DFT results

| Formula | System | Theory | Remark | Result |
|---|---|---|---|---|
| CH2OH adsorbed on Mo(321) precovered with 2.4 (Cp) per nm² | 1.67 nm² cell | RPBE//rev-vdW-DF2 | the same calculation in rev-vdW-DF2 missed its lab check on clean surfaces; the layer has a lower arrangement that the search missed | formation energy (against CH4(g), H2O(g) and H2(g)) 1.93 eV |
| Cu(cyclo[CH2CH2CHCHCH2CHCHCH])(hfac) adsorbed on Al/Cu-terminated θ-CuAl2(101) | hfac: hexafluoroacetylacetonate | r2SCAN+rVV10//rev-vdW-DF2 | the same calculation in rev-vdW-DF2 missed its lab check; a bond is so stretched that an adsorbate may be little more than its pieces | formation energy (against Cu(s), CH4(g), H2O(g), HF(g) and H2(g)) 17.27 eV |